We ran DFT (r2SCAN) on In$_7$Pt$_2$Sc [I4/mmm, No. 139] and found that its bulk modulus is 87 GPa.